First-principles data

1. Sn4Au3Ag5O12 (P-62m), wavelength: 633, thickness: 10: r²SCAN, from the optical spectrum plasma frequency of the conduction electrons 1.00 eV